Calculations on CsRu2Se3 (Cmcm) with r²SCANh yield a calculated electronic band gap of 1.01 eV.
Calculations on Al2TiSnO6 (P-3) with HSE06 hybrid DFT yield a calculated electronic band gap of 2.60 eV.